Calculated properties

According to r2SCAN, GeZrO₄ [Pmn2₁] has an effective mass of electrons of 0.42 m₀. At the r2SCAN level, cubic perovskite strontium stannate (P = 2.5 GPa) shows an effective mass of electrons of 0.23 m₀. According to PBEsol, a two-dimensional (2D) nanosheet of SnMgO₂ (biaxial in-plane strain ε = -2%) has an effective mass of electrons of 0.68 m₀. According to PBE, GeSnO₄ [P-3m1] (P = 2 GPa) has an effective mass of electrons of 0.28 m₀.